Crystal, Space group, Theory, Direction-averaged hole mass mh (harmonic mean) [m_e]
C₉H₁₀P₂, P2₁, DFT-LDA, 6.658